Task: estimate the r²SCAN+rVV10 result for an Ag2CdGeTe2Se2(001) slab [C2] (outermost layer half a plane of Cd, subsurface Te, from the bulk band edges).
Answer: ionization energy 5.23 eV

Task: estimate the hybrid DFT (HSE06) result for the lanthanum-tin pair (LaHf–SnHf) in monoclinic hafnium oxide [P21/c].
Answer: net spin moment (charge +2) 3 μB, net spin moment (charge 0) 1 μB, net spin moment (charge -1) 0 μB and net spin moment (charge -3) 0 μB

Task: estimate the DFT (r2SCAN) result for a CaMg5As4(10-10) slab [P-3m1] (outermost layer half a plane of Mg2As2, subsurface half a plane of Mg2As2 and CaMg).
Answer: surface energy 0.84 J/m2

Q: What does DFT (r2SCAN) give for the (111) surface of AgF [Pm-3m] (ending in half a plane of F over Ag)?
A: The surface energy is 0.50 J/m2.

Q: What does DFT (r2SCAN) give for a Zr2Ni2In(201) slab [P4/mbm] (outermost layer Ni, subsurface Zr)?
A: The work function is 3.91 eV.

Task: estimate the DFT (r2SCAN) result for a random alloy of MgTi0.5Ge0.5O3 [R-3].
Answer: formation energy -2.78 eV/atom

Q: What does hybrid DFT (HSE06) give for Ga on Al's site next to interstitial H in θ-Al2O3 [C2/m] (remark: shallow levels aren't counted)?
A: The highest stable charge is 1 e and the lowest stable charge is -1 e.

Task: estimate the hybrid DFT (HSE06) result for the sulfur-zirconium pair (SO–ZrGa) in monoclinic gallium oxide (remark: S_O–Zr_Ga(+5) may not be converged; the host may rearrange around S_O–Zr_Ga(+5); S_O(+4) may not be converged; the host may rearrange around S_O(+4)).
Answer: binding energy (positive if they attract) (Fermi level at the host's own trapped hole's level) -1.49 eV

Task: estimate the hybrid DFT (HSE06) result for the calcium-calcium pair (CaZr–CaZr) in monoclinic zirconia [P21/c] (remark: the host may rearrange around Ca_Zr–Ca_Zr(0); the host may rearrange around Ca_Zr(0)).
Answer: binding energy (positive if they attract) (Ca_Zr(0) + Ca_Zr(0) → Ca_Zr–Ca_Zr(0)) 0.28 eV

Task: estimate the r²SCAN with HSE06 band edges result for a hydrogen interstitial defect (H_i) in pseudobrookite-type aluminum titanate (in the growth that favours it most).
Answer: formation energy with Fermi level at valence band top (charge +1) -2.03 eV, formation energy with Fermi level at valence band top (charge 0) 1.82 eV and formation energy with Fermi level at valence band top (charge -1) 5.93 eV

Q: What does DFT (r2SCAN) give for the (001) surface plane of MnB4 (manganese tetraboride) [Immm] (outermost layer 2 B, subsurface Mn)?
A: The moment within spheres of topmost atoms (Mn) is 1.54 μB.

Task: estimate the r²SCAN+rVV10 with HSE06 band edges result for nitrogen on the selenium site (NSe) in ordered Mg0.5Zn0.5Se [Pmn21] (site 2a at 0 0.87 0.24) (remark: further charges may be stable).
Answer: emission width at 300 K (electron capture at charge 0) 0.45 eV